{"formula": "PbTiSrBaO6", "sg": "Cm", "xc": "r²SCANh", "remark": "doubtful: it includes the strain energy of another functional's geometry", "enthalpy of mixing ΔH_mix from the Imm2 end members BaSrPb2O6 and BaSrTi2O6 [meV atom⁻¹]": 17.88}